Compound; Symmetry; Functional; Mass density [g/cm3]; Energy above the convex hull of competing phases [meV per atom]; Cohesion energy [eV atom⁻¹]; Density of states at the Fermi level [per eV per atom]
La₅CaS₈; I4̄, no. 82; r²SCAN; 4.94; 21; 5.72; 0.53